Simulation summary

r²SCAN run on La2Rh2Bi (P4/mbm) finished: formation enthalpy = -0.8 eV per atom
r²SCAN run on Y2CrC2 (C2/m) finished: formation enthalpy = -0.3 eV per atom
r²SCAN run on Tl2Ba3PuO9 (P-3m1) finished: formation enthalpy = -2.3 eV per atom
r2SCAN+rVV10 run on CsRb2OsCl8 (P2/m) finished: formation enthalpy = -1.5 eV per atom
r²SCAN run on Sc5Rh2Ga5 (Immm) finished: formation enthalpy = -0.8 eV per atom
r²SCAN run on Y2Cr4Co3C3 (C2/c) finished: formation enthalpy = -0.1 eV per atom
r2SCAN+rVV10 run on K(H2SeO3)(HSeO3) (P21/c) finished: formation enthalpy = -1.1 eV per atom [experimental value: K(H2SeO3)(HSeO3) (Pbcn): formation enthalpy -1329.1 kJ/mol (polycrystal, 298.15 K, solution calorimetry)]
r2SCAN+rVV10 run on BaY2PdSe4 (Cmcm) finished: formation enthalpy = -2.0 eV per atom
r²SCAN run on KMnTiSe3 (P-1) finished: formation enthalpy = -1.3 eV per atom
r²SCAN run on KAc(NH2)4 (C2/c) finished: formation enthalpy = -0.6 eV per atom
r²SCAN run on Ba4PuO5 (I4) finished: formation enthalpy = -2.8 eV per atom
r2SCAN+U run on BaNiCo3O8 (R-3m) finished: formation enthalpy = -1.4 eV per atom